Calculated properties

At the MACE-MPA-0 (machine-learned potential) level, ordered Ta<sub>0.4</sub>Nb<sub>0.6</sub>As in C2/m shows a volume of 18.6 Å³ per atom.